Calculated properties

Compound; Space group; System; Theory; Remark; Result
Al(Hf) substitutional point defect at the 180° domain wall with (100) wall plane in FE orthorhombic Pca2_1 Hf₀.₅Zr₀.₅O₂; -; with the tetragonal pattern kept and the polar layers in register, cations ordered in planes that alternate along c, charge -1, defect at (0, 0, 0) of the non-polar parent's cell, one defect per 51 Å² of wall; r²SCAN+rVV10; "not checked against measurements; the two domains differ here, though by symmetry they shouldn't; uncorrected for its images' field, which can attract the wall"; energy difference between the two domains (absolute value) 0.033 eV
amorphous Al2O3 with 7.2 OH per nm²; -; chlorotrimethylsilane adsorbed, 1.11 nm² cell; transition-state theory on r²SCAN+rVV10; "not checked against measurements; one patch of a glass that a learned potential made; the slab has a lower form"; "Arrhenius parameter Ea of molecular desorption at 250 °C 0.59 eV; log₁₀ of the Arrhenius prefactor for desorption of the intact molecule, in s⁻¹, at 250 °C 16.4; log10 of the first-order rate constant for molecular desorption in s⁻¹ at 150 °C 9.4; log10 of the first-order rate constant for molecular desorption in s⁻¹ at 250 °C 10.8; log10 of the first-order rate constant for molecular desorption in s⁻¹ at 350 °C 11.7; log10 of the first-order rate constant for molecular desorption in s⁻¹ at 450 °C 12.3"
amorphous Si₃N₄ surface with 4.3 NH₂ and 4.3 NH groups per nm²; -; "O atom (bonded to C and Al; accepting 2 H bonds from N) of intact adsorbed AlMe2(OiPr), coverage 0.86 per nm²"; PBEsol ΔSCF on r²SCAN+rVV10 geometries; "not checked against measurements; one small patch, and a learned potential made the glass; the surface is metastable, as it has a lower form"; O 1s core-level shift (CLS) referenced to the O with bonded neighbors C and Al in the free Me2Al(OiPr) molecule -2.08 eV
amorphous In-Ga-Zn oxide (In:Ga:Zn = 2:1:3); -; "Zn atom (bonded to 5 O; 3.68 Å from the defect) at an O vacancy (charge +2; the missing O was bonded to 1 In, 1 Ga and 2 Zn; nearest metals Zn at 2.1 Å, Zn at 2.2 Å, In at 2.4 Å, Ga at 2.5 Å and In at 3.0 Å)"; r2SCAN; "such values missed their lab check; a learned potential made the glass"; "electric quadrupole interaction constant C_Q(⁶⁷Zn) 14.2 MHz; asymmetry parameter of the nuclear quadrupole interaction 0.26"
gas-phase electron-impact dissociative ionization SOBr₂ + e⁻ → O⁺ + SBr₂ + 2e⁻; -; -; B2GP-PLYP-D3(BJ)//ωB97X-D3(BJ); not checked against measurements; Eth (thermochemical, 0 K) 17.81 eV
amorphous In-Zn-O with In:Zn = 1:5; -; "O atom (bonded to 1 In and 3 Zn; 1.83 Å from the defect) at interstitial H (charge -1; as a hydroxyl; nearest metals Zn at 2.3 Å, Zn at 2.4 Å, Zn at 2.4 Å, Zn at 2.5 Å and In at 2.8 Å)"; r2SCAN; "such values missed their lab check; a learned potential made the glass; it may ionize in a larger cell; metals trap two of the electrons, and in HSE06 such forms are almost never as stable as charge +1"; "C_Q (e²qQ/h) of ¹⁷O 1.82 MHz; asymmetry parameter of the nuclear quadrupole interaction 0.68"
amorphous In-Ga oxide (In:Ga = 3:1); -; "O atom (bonded to 2 In and 1 Ga; to 3 In and 1 Ga without the defect; 2.91 Å from the defect) at an O vacancy (charge +2; the missing O was bonded to 3 In; nearest metals In at 2.3 Å, In at 2.4 Å, In at 2.5 Å, In at 2.8 Å and Ga at 3.7 Å)"; HSE06 on r²SCAN geometries; "such values missed their lab check; a learned potential made the glass"; C_Q (e²qQ/h) of ¹⁷O 4.61 MHz
free-standing (100) slab of polar orthorhombic (Pca21) Hf₀.₅Zr₀.₅O₂ with 6 cation layers; -; polar axis c, Hf and Zr in alternate planes, 2×1 cell, bare; r²SCAN+rVV10; "the same calculation in HSE06 missed its lab check; the k-mesh can miss a band edge"; "IE from the bulk valence band edge (P⁺ face) 7.78 eV; bulk-referenced IP on the negative side of the polarization 8.51 eV"
ruthenium adatom on rhodium (100); -; -; RPBE; "the same calculation in r2SCAN+rVV10 missed its lab check on barriers; functionals disagree on its spin"; "adatom migration barrier for hopping in the most favorable direction 0.932 eV; Ea for exchange with a surface atom 0.920 eV"
La-doped wurtzite Al₀.₆₇Sc₀.₃₃N with La on 16.7% of cation sites; -; (0001) film at -2% biaxial strain, one quasi-random Al24Sc16La8N48 cell, uniform polarization reversal through the layered hexagonal structure; r²SCAN+rVV10; "this method missed its lab check; real films switch at far lower fields"; "Ec (intrinsic, max. path slope, forward) 34.8 MV/cm; intrinsic coercive field from max. dE/dP along the path, backward switching 32.2 MV/cm"
anatase TiO₂ supercell of 8 formula units with 2 Ti replaced by Sr and 2 O vacancies; -; lowest arrangement found, stress-free; LDA; "the same calculation in r2SCAN+rVV10 missed its lab check; the rutile cell is probably only metastable; the rutile cell is partly reconstructed; functionals give different forms of the rutile cell; the anatase cell is probably only metastable; the anatase cell is partly reconstructed; these methods wrongly put other TiO2 phases below rutile"; total energy with respect to the rutile phase -67.3 meV per formula unit
HfO2; Pca21; vacancy of O next to a vacancy of O, charge -1, spin 1/2, on the O site with 4 Hf at a mean 2.18 Å and the O site with 4 Hf at a mean 2.18 Å, about C1 symmetry, nucleus: Hf with 6 O at 2.04 to 2.23 Å, 3.84 Å from the atom with the most spin; HSE06; "this charge is never the stable one; the electron may be partly the host's own"; "spin-up minus spin-down electron count in the atom's Voronoi cell 0.122 electrons; Ns↑ − Ns↓ in the atom's PAW sphere 0.002 electrons; Np↑ − Np↓ in the atom's PAW sphere 0.003 electrons; d-projected spin magnetization within the atom's PAW sphere 0.066 electrons"
amorphous InGaZnO4 of low density (5.53 g/cm³); -; O atom (bonded to 1 In, 1 Ga and 2 Zn at 1.86 to 2.29 Å), defect-free, quenched sample 5; r²SCAN with semicore states; "such values missed their lab check; a learned potential made the glass"; C_Q (e²qQ/h) of ¹⁷O -3.15 MHz
CuPtAsS2; Cmc21; r2SCAN structure, axes a < c < b; r²SCAN + Boltzmann transport with a constant mean free path; "this method missed its lab check; its Fermi surface is small, so slight doping could change this greatly; it has a gap, or nearly one, in some functional, so may be no metal"; "weak-field ordinary Hall coefficient at 295 K with the magnetic field along the a axis -483 ×10⁻¹⁰ m³/C; ordinary RH (B ∥ b, B → 0, 295 K) -212 ×10⁻¹⁰ m³/C; ordinary weak-field Hall coefficient at 295 K with the field along the c axis (negative for electron-like carriers) -119 ×10⁻¹⁰ m³/C; direction-averaged ordinary low-field Hall coefficient RH at 295 K (negative for electrons) -271 ×10⁻¹⁰ m³/C"
silicon; Fd-3m; In on Si's site at the 90° Shockley partial, Burgers vector 1/6⟨112⟩, line along ⟨110⟩, glide plane (111), core structure: glide set, with the single-period reconstruction, one defect per 15.4 Å of line; HSE06 on r²SCAN geometries; not checked against measurements; "lowest-formation-energy charge state in the dislocation core, EF at midgap -1 e; ground-state charge of the defect in bulk material away from the dislocation, EF at the middle of the band gap -1 e; charge transition level ε(+1/-1) at the dislocation core, relative to the bulk VBM 0.17 eV; Fermi level above the bulk VBM at which the defect in the bulk changes between charge states 0 and -1 0.13 eV"
NiHg₄; Im-3m; r2SCAN structure; r²SCAN+SOC; -; ρ₀ × λ, isotropic constant electron mean free path 26.3 ×10⁻¹⁶ Ω m²
aqueous species CrCl₄(OH)(H₂O)²⁻; -; octahedral, quartet; B3LYP-D4/C-PCM with 12 explicit outer waters; -; "mean distance from chromium to the coordinated chlorine atoms 2.414 Å; average Cr–OH bond length 1.936 Å; Cr–water bond distance (avg.) 2.045 Å; number of solute–outer water hydrogen bonds with the solute as donor 2; number of HOH···solute hydrogen bonds from the outer waters 8"
the gas-phase dissociative electron attachment e⁻ + MoEtCl3 → MoEtCl2 + Cl⁻; -; -; PBE0-D3(BJ)//ωB97X-D3(BJ); not checked against measurements; Eth (thermochemical, 0 K) 0.25 eV
hydrogen interstitial (H_i) in a-In-Ga-Zn-O with In:Ga:Zn = 3:1:2; -; charge -1, with H bonded to In at 1.78 Å, Ga at 2.16 Å, and 2.35 Å from the nearest O; r2SCAN; "a learned potential made the glass; this method's wavenumbers just missed their lab check"; "highest harmonic vibrational frequency of H 1652 cm-1; q_Bader(H) -0.44 e"
HfO₂ (Pca2₁) doped with Ti at 3.12% of the cation sublattice; -; stress-free, one quasi-random Hf31TiO64 cell, single domain, axis 1 the long one and 3 along the polarization as counted from fluorite; HSE06; not checked against measurements; "d33 piezoelectric coefficient -2.0 pm/V; d31 piezoelectric coefficient -6.2 pm/V; d32 piezoelectric coefficient -1.7 pm/V; d15 piezoelectric coefficient -5.5 pm/V; d24 piezoelectric coefficient 4.9 pm/V; effective d33,f of a film clamped by its substrate, along c -3.84 pm/V"
α-quartz SiO2(10-10) with 7.6 vicinal silanols per nm²; -; etch step (*O)3Si(OH) + HF(g) + HF(g) → (*O)3SiF + HF(g) + H2O(g) (HF replacing OH, with a second HF as the proton's relay), 1.31 nm² cell; r²SCAN+rVV10; not checked against measurements; "E(slab with both reactants co-adsorbed) − E(slab) − ΣE(isolated molecules) -1.18 eV; reaction energy ΔEr (free reactants → free products) 0.03 eV; ΔE_rxn from isolated reactants to adsorbed products (before desorption) -1.06 eV; energy to remove the two co-adsorbed product molecules to the gas phase 1.09 eV"
ruthenium monosilicide; Pm-3m; Cᵢ diffusion; r²SCAN + harmonic transition-state theory; "not checked against measurements; most of the impurity would be trapped at vacancies, so a measured diffusivity would be lower"; "base-10 logarithm of the diffusivity D (m²/s) at 100 °C -27.6; base-10 logarithm of the diffusivity D (m²/s) at 400 °C -18.0; base-10 logarithm of the diffusivity D (m²/s) at 800 °C -13.6; effective activation energy of diffusivity, −kB d(ln D)/d(1/T), at 400 °C 1.59 eV; common logarithm of the diffusion frequency factor D₀ in m²/s at 400 °C -6.1"
amorphous MgSiO3; -; reaction Mg-O + HF → Mg-F + H-O of one molecule with one Mg-O bond, at one 3.05 Å bond picked as typical, with the attacked Mg bonded to 5 O, and the leaving O to 2 Si at angles of 77° and 149° to the bond; PBE0-D3(BJ) on r²SCAN+rVV10 geometries; "barely checked against measurements; a learned potential made the glass; other bonds change too; probably about 0.2 eV too low, to judge by coupled cluster on molecules; the search is unsure in glasses with a metal; the attacked bond doesn't fully break; counted from a lower form of the glass"; transition-state energy relative to the gas-phase molecule and pristine glass 0.63 eV
amorphous In-Ga-Zn-O (In:Ga:Zn = 1:4:1); -; Ga atom (bonded to 4 O at 1.84 to 1.88 Å), defect-free, quenched sample 1; LAK on r²SCAN geometries; "such values missed their lab check; a learned potential made the glass"; C_Q(⁷¹Ga) 8.4 MHz